First-principles data

| crystal | symmetry | method | result |
|---|---|---|---|
| Y2SmLi3S6 | C2/m | DFT-r2SCAN | m*_DOS (electrons) 1.2 mₑ; NC (300 K) 3.4e+19 cm⁻³; energy separation between the two lowest conduction bands 0.59 eV; mh* 0.97 mₑ; hole density-of-states effective mass 2.6 mₑ; effective density of states in the valence band at 300 K 1.1e+20 cm⁻³ |
| strontium boroarsenate | P3121 | DFT-r2SCAN | m*_DOS (electrons) 0.53 mₑ; NC (300 K) 9.7e+18 cm⁻³; energy separation between the two lowest conduction bands 1.55 eV; mh* 1.7 mₑ; hole density-of-states effective mass 5.1 mₑ; effective density of states in the valence band at 300 K 2.9e+20 cm⁻³ |
| (NH4)2NbOF5 | C2/c | r2SCAN+rVV10 | m*_DOS (electrons) 15 mₑ; NC (300 K) 1.5e+21 cm⁻³; energy separation between the two lowest conduction bands 0.00 eV; hole density-of-states effective mass 35 mₑ; effective density of states in the valence band at 300 K 5.3e+21 cm⁻³; energy separation between the two highest valence bands 0.00 eV |
| SmCsS2 | R-3m | r2SCAN+rVV10 | m*_DOS (electrons) 1.2 mₑ; NC (300 K) 3.3e+19 cm⁻³; energy separation between the two lowest conduction bands 2.22 eV; mh* 0.98 mₑ; hole density-of-states effective mass 1.9 mₑ; effective density of states in the valence band at 300 K 6.7e+19 cm⁻³ |
| VZnSF5 | P-1 | r2SCAN+U | m*_DOS (electrons) 8.9 mₑ; NC (300 K) 6.7e+20 cm⁻³; E(next same-spin CB) − E(lowest CB) 0.17 eV; mh* 15 mₑ; hole density-of-states effective mass 10 mₑ; effective density of states in the valence band at 300 K 8.2e+20 cm⁻³ |
| K2SbB3O8 | P21/c | DFT-r2SCAN | m*_DOS (electrons) 0.72 mₑ; NC (300 K) 1.5e+19 cm⁻³; energy separation between the two lowest conduction bands 0.32 eV; mh* 31 mₑ; hole density-of-states effective mass 17 mₑ; effective density of states in the valence band at 300 K 1.8e+21 cm⁻³ |
| Rb3YNp2Se6 | C2/m | r2SCAN+rVV10 | m*_DOS (electrons) 0.84 mₑ; NC (300 K) 1.9e+19 cm⁻³; E(next same-spin CB) − E(lowest CB) 0.24 eV; energy separation to the opposite-spin conduction band minimum 0.31 eV; mh* 1.4 mₑ; hole density-of-states effective mass 1.1 mₑ |
| In(IO3)2(OH)·H2O | P-1 | r2SCAN+rVV10 | m*_DOS (electrons) 2.5 mₑ; NC (300 K) 9.7e+19 cm⁻³; energy separation between the two lowest conduction bands 0.00 eV; mh* 7.7 mₑ; hole density-of-states effective mass 8.6 mₑ; effective density of states in the valence band at 300 K 6.4e+20 cm⁻³ |
| Au4K3Cs | R-3m | DFT-r2SCAN | m*_DOS (electrons) 0.70 mₑ; NC (300 K) 1.5e+19 cm⁻³; energy separation between the two lowest conduction bands 1.87 eV; mh* 0.18 mₑ; hole density-of-states effective mass 0.17 mₑ; effective density of states in the valence band at 300 K 1.8e+18 cm⁻³ |
| CuLiNaH3 | P21/m | DFT-r2SCAN | m*_DOS (electrons) 1.0 mₑ; NC (300 K) 2.7e+19 cm⁻³; energy separation between the two lowest conduction bands 0.90 eV; mh* 1.1 mₑ; hole density-of-states effective mass 3.5 mₑ; effective density of states in the valence band at 300 K 1.6e+20 cm⁻³ |
| C2H8N2S2Zn2 | Pbca | r2SCAN+rVV10 | m*_DOS (electrons) 0.46 mₑ; NC (300 K) 8e+18 cm⁻³; energy separation between the two lowest conduction bands 0.06 eV; mh* 2.2 mₑ; hole density-of-states effective mass 2.9 mₑ; effective density of states in the valence band at 300 K 1.3e+20 cm⁻³ |
| olivine MgLiAsO4 | - | DFT-r2SCAN | m*_DOS (electrons) 0.51 mₑ; NC (300 K) 9.1e+18 cm⁻³; energy separation between the two lowest conduction bands 1.08 eV; mh* 3.2 mₑ; hole density-of-states effective mass 3.3 mₑ; effective density of states in the valence band at 300 K 1.5e+20 cm⁻³ |
| CuTl2LiTe2 | Ibam | r2SCAN+rVV10 | m*_DOS (electrons) 0.57 mₑ; NC (300 K) 1.1e+19 cm⁻³; energy separation between the two lowest conduction bands 0.94 eV; mh* 0.59 mₑ; hole density-of-states effective mass 3.9 mₑ; effective density of states in the valence band at 300 K 1.9e+20 cm⁻³ |
| Tl3CdMn2F9 | P-3m1 | r2SCAN+U | m*_DOS (electrons) 1.3 mₑ; NC (300 K) 3.5e+19 cm⁻³; E(next same-spin CB) − E(lowest CB) 0.88 eV; mh* 21 mₑ; hole density-of-states effective mass 31 mₑ; effective density of states in the valence band at 300 K 4.4e+21 cm⁻³ |
| Fe2Sr2O5 | Ima2 | r2SCAN+U | m*_DOS (electrons) 13 mₑ; NC (300 K) 1.2e+21 cm⁻³; E(next same-spin CB) − E(lowest CB) 0.00 eV; mh* 0.74 mₑ; hole density-of-states effective mass 1.9 mₑ; effective density of states in the valence band at 300 K 6.8e+19 cm⁻³ |
| VSr3Si2O8 | P-3m1 | r2SCAN+U | m*_DOS (electrons) 0.45 mₑ; NC (300 K) 7.7e+18 cm⁻³; E(next same-spin CB) − E(lowest CB) 0.76 eV; mh* 7.4 mₑ; hole density-of-states effective mass 9.4 mₑ; effective density of states in the valence band at 300 K 7.3e+20 cm⁻³ |